TiGaAl₂Sb₂As₂ in P4̄m2, #115, 2 + 2 superlattice
functional: PET-OMat-S (machine-learned potential)
c44: 19.73 GPa
maximum zone-centre vibrational frequency of the computational cell: 322.0 cm^-1

MoRu₂Co in P6̄m2, #187
functional: MACE-MPA-0 (machine-learned potential)
c44: 93.14 GPa

ThNCl (thorium nitride chloride) in P4/nmm, #129
functional: r2SCAN
c44: 30.76 GPa
νH: 0.284
vL (polycrystal): 4.319 km/s
transverse elastic wave velocity in the polycrystal: 2.371 km/s
θD from the mean sound velocity: 292.1 K

Zn4S2TeSe in I-42m
functional: Stillinger-Weber (force field)
c44: 41.64 GPa
maximum zone-centre vibrational frequency of the computational cell: 430.4 cm^-1
νH: 0.313
vL (polycrystal): 5.140 km/s
transverse elastic wave velocity in the polycrystal: 2.681 km/s
θD from the mean sound velocity: 314.8 K

Ti₂TaNbRu₄ in P4/mmm, #123, 1 + 1 superlattice
functional: MACE-MPA-0 (machine-learned potential)
c44: 54.04 GPa

In₂AlGaO₆ in R3, #146
functional: MACE-MPA-0 (machine-learned potential)
c44: 72.90 GPa
νH: 0.291
vL (polycrystal): 6.582 km/s
transverse elastic wave velocity in the polycrystal: 3.571 km/s
θD from the mean sound velocity: 533.4 K

Ni₂MnFe in P6̄m2, #187, 1 + 1 superlattice
functional: SevenNet-l3i5 (machine-learned potential)
c44: 53.00 GPa
νH: 0.297
vL (polycrystal): 5.809 km/s
transverse elastic wave velocity in the polycrystal: 3.119 km/s
θD from the mean sound velocity: 469.7 K

SrZnNF in P4/nmm
functional: PET-MAD-S 1.6 (machine-learned potential)
c44: 15.36 GPa
maximum zone-centre vibrational frequency of the computational cell: 441.5 cm^-1
νH: 0.345
vL (polycrystal): 4.799 km/s
transverse elastic wave velocity in the polycrystal: 2.335 km/s
θD from the mean sound velocity: 322.2 K

Fe2Co4MnNi in P4/mmm, 1 + 1 superlattice
functional: MACE-MPA-0 (machine-learned potential)
c44: 117.1 GPa
νH: 0.295
vL (polycrystal): 5.223 km/s
transverse elastic wave velocity in the polycrystal: 2.816 km/s
θD from the mean sound velocity: 418.3 K

BaSrMg₄Bi₄ in P3̄m1, #164, 1 + 1 superlattice
functional: MACE-MPA-0 (machine-learned potential)
c44: 24.00 GPa
νH: 0.252
vL (polycrystal): 3.274 km/s
transverse elastic wave velocity in the polycrystal: 1.886 km/s
θD from the mean sound velocity: 193.1 K

Mg₃SSe₂ in I4̄m2, #119
functional: PET-OMat-S (machine-learned potential)
c44: 23.18 GPa
maximum zone-centre vibrational frequency of the computational cell: 342.6 cm^-1
νH: 0.346
vL (polycrystal): 4.960 km/s
transverse elastic wave velocity in the polycrystal: 2.407 km/s
θD from the mean sound velocity: 273.1 K

TaWCN in P3m1, #156, 1 + 1 superlattice
functional: PET-OMat-S (machine-learned potential)
c44: 68.61 GPa
maximum zone-centre vibrational frequency of the computational cell: 681.8 cm^-1